{"formula": "N on O's site in amorphous In-Zn oxide (In:Zn = 5:1)", "case": "at an O site originally bonded to In at 2.08 Å, In at 2.13 Å, In at 2.17 Å, In at 2.27 Å, Fermi level at the conduction band minimum, against ½N2 and ½O2", "xc": "r2SCAN meta-GGA", "remark": "a learned potential made the glass; not checked against measurements, and a related check on crystals missed; one site in one model", "formation energy in charge state +1 [eV]": 5.38, "formation energy in charge state -1 [eV]": 4.60}
{"formula": "AlCl4 adsorbed on Al/Sc-terminated Al3Sc(111)", "xc": "r2SCAN+rVV10//rev-vdW-DF2", "remark": "the same calculation in rev-vdW-DF2 missed its lab check; some starts fell apart, so it may be short-lived", "formation energy relative to Al(s), HCl(g) and H2(g) [eV]": -6.12}